DFT results

At the r2SCAN on HSE06 geometries level, B on Si's site next to Pt on Si's site in diamond cubic Si (space group Fd-3m) (charge 0, spin 1/2, about C3v symmetry, nucleus: Si with 1 B at 2.07 Å and 3 Si at 2.38 to 2.40 Å, 2.07 Å from the atom with the most spin, mean of 3 alike) (remark: rough, as it's sensitive to the k-mesh; the isotropic part lacks core polarization) shows a ²⁹Si isotropic hyperfine coupling constant of 12.1 MHz and a ²⁹Si anisotropic hyperfine parameter b (with A∥ = a + 2b) of 0.59 MHz.